Simulation summary

Cs2NaMnH6 in P-3m1, neutral Na vacancy, 60-atom cell; DFT-HSE06; cell spin magnetic moment 13 μ_B
NaN3 (sodium azide) in R-3m, neutral Na vacancy (VNa), 32-atom supercell; DFT (LDA) (remark: doubtful: the moment doesn't fit the electron count, so bands are partly filled on this k-mesh); cell spin magnetic moment 0.895 μ_B; highest spin moment of any atom 0.066 μ_B
Li2SrAsH in Cmcm, neutral H vacancy (VH), 40-atom supercell; MS-B86bl; cell spin magnetic moment 1 μ_B; highest spin moment of any atom 0.024 μ_B
W2MoSe2Te4 in P-6m2, neutral Se antisite on the Mo site (SeMo), 36-atom supercell; r2SCAN+rVV10; cell spin magnetic moment 0.000 μ_B; highest spin moment of any atom 0.000 μ_B
Ni3Au in I4/mmm, substitutional Li on the Ni site (LiNi) (site 1 of 2), 6.67% Li-doped; DFT-PBEsol (remark: doubtful: the k-mesh, or the interpolation on it, may be too coarse); cell spin magnetic moment 7.1 μ_B
V6WO12 in R-3, neutral native O interstitial (O_i), 38-atom supercell; DFT-HSE06; cell spin magnetic moment 22 μ_B; highest spin moment of any atom 1.643 μ_B
Al2O3 (aluminum oxide) in Pbcn, substitutional Mo on the Al site (MoAl), 6.25% Mo-doped; SCAN; cell spin magnetic moment 3 μ_B
Ba2ZrTiO6 in Fm-3m, neutral native Ti interstitial (Ti_i), 40-atom supercell; SCAN+rVV10 (remark: doubtful: the moment doesn't fit the electron count, so bands are partly filled on this k-mesh); cell spin magnetic moment 3.111 μ_B; highest spin moment of any atom 1.635 μ_B
GaAlCl4 (gallium(I) tetrachloroaluminate) in P2_1/c, substitutional O on the Cl site (OCl) (site 2 of 4), 1 in every 16 substituted; SCAN+rVV10; cell spin magnetic moment 1 μ_B; highest spin moment of any atom 0.438 μ_B
GaAl5N6 in P3m1, neutral Al vacancy (VAl) (site 1 of 5), 48-atom supercell; DFT-r2SCAN; cell spin magnetic moment 3.002 μ_B; highest spin moment of any atom 0.523 μ_B
AgCu2MnSe4 in I-42m, substitutional S on the Se site (SSe), 25% S-doped; DFT-HSE06; cell spin magnetic moment 2 μ_B; highest spin moment of any atom 3.536 μ_B
CsSbCl6 (cesium hexachloroantimonate(V)) in R-3, neutral Cs vacancy (VCs), 32-atom supercell; WC; cell spin magnetic moment 0.969 μ_B; highest spin moment of any atom 0.023 μ_B
In5GaP4Sb2 in P3m1, neutral In vacancy (VIn) (site 5 of 5), 36-atom supercell; r2SCAN+D3(BJ) (remark: doubtful); cell spin magnetic moment 0.334 μ_B; highest spin moment of any atom 0.113 μ_B
Co4Ga3Sn in R-3m, Sb substituting for Sn, 1 in 4; DFT-r2SCAN (remark: doubtful); cell spin magnetic moment 10.25 μ_B
CaF2 (calcium fluoride) in Fm-3m, substitutional Cu on the Ca site (CuCa), 1 in every 16 substituted; r2SCAN+D4; cell spin magnetic moment 1 μ_B; highest spin moment of any atom 0.785 μ_B
wurtzite magnesium selenide, substitutional Ir on the Mg site (IrMg), 4.17% Ir-doped; DFT-PBEsol; cell spin magnetic moment 3 μ_B; highest spin moment of any atom 1.487 μ_B